{"compound": "Ba1 F6 Mn1 Sn1", "space_group": "P3", "method": "r2SCAN+U", "rms displacement at 298 K (F, c) [Å]": 0.137, "rms displacement at 298 K (F, perpendicular to c) [Å]": 0.139}